When CsSrSbO3 in P213 (temperature: 300) is calculated with Boltzmann equation in PET-MAD, on a structure that the potential relaxed and DFT didn't, the mean ratio of phonon linewidth to phonon frequency at 300 K from the Boltzmann equation with MLIP force constants is 9.93 %. We ran Boltzmann equation in PET-MAD, on a structure that the potential relaxed and DFT didn't on tetragonal Ba6TiO8 in I4/mmm, #139 (temperature: 300) and found that its mean ratio of phonon linewidth to phonon frequency at 300 K from the Boltzmann equation with MLIP force constants is 9.51 %.